[r²SCAN+rVV10] perovskite BaHfS3: magnetic moment = 0.0 μB/atom
[r²SCAN] tetragonal Ba4O4Sr (I4/m, no. 87): bulk modulus = 46 GPa
[GGA-PBEsol] trigonal Ga2Ir2Si (P-3m1, no. 164), (01-12) facet: work function = 4.9 eV
[rev-vdW-DF2] monoclinic O2Sr (C2/c, no. 15): density = 4.51 g/cm³, energy above competing phases = -119 meV/atom [lab value: O2Sr (tetragonal, I4/mmm): density = 4.78 g/cm³ (298 K)]